First-principles data

Ga2MgCa (space group P4/mmm, tetragonal) by r²SCAN -> cell volume per atom 21.0 Å3/atom
Y6As3PS2 (space group C2/m, monoclinic) by r²SCAN -> cell volume per atom 23.2 Å3/atom
ZnIr4Y2Ge3 (space group P-4m2, tetragonal) by r²SCAN -> cell volume per atom 17.6 Å3/atom
NbTi2Si2 (space group P4/mbm, tetragonal) by r²SCAN -> cell volume per atom 15.3 Å3/atom